First-principles data

Formula	Symmetry	Case	lab value	Method	Calculated energy band gap [eV]
ZnSiO3	#12	uniaxially strained by +2% along [010]	-	DFT (PBE)	2.65
Ge2In2O5	#164	-	-	GW (G₀W₀@PBEsol)	0.57
ordered Hf0.5Zr0.25Ti0.25Se2	#111	-	-	PBE+U	0.41
WNbS3Te	#187	uniaxially strained by -2.4% along [11-20]	-	PBE+D3(BJ)	0.00
Hf2ZrS6	#148	(0001) plane strained biaxially by +0.75%	-	PBE0@PBE	2.44
Ge2InGaTe5	#156	(0001) plane strained biaxially by +1%	-	rev-vdW-DF2	0.00
ordered Ge0.5Sn0.5O	#11	in the unit cell of CdSnO2	-	HSE06@PBE	1.47
SnPtSe4	-	sheet	-	DFT (PBE)	0.86
AsTe	#225	+2.4% strain along [111], no Poisson relaxation	-	PBE+D3	0.00
Ga2Al2N3As	#8	+3% (010) biaxial strain, out-of-plane dimension fixed	-	DFT (PBEsol)	0.00
rock-salt PbSe	#225	-	band gap 0.26 eV (halite, 298 K)	PBEsol0	1.28
ZnBiS	Pnma	-	-	r2SCAN meta-GGA	0.00
PbSnO2	#99	uniaxially strained by +2% along [001]	-	HSE06@PBE	1.18
Pb2InNbO6	Amm2	-	-	revPBE	2.74
Ni3Sn3Sb	#8	-	-	vdW-DF2	0.00
In2NP	#115	-	-	HSE06 hybrid DFT	0.18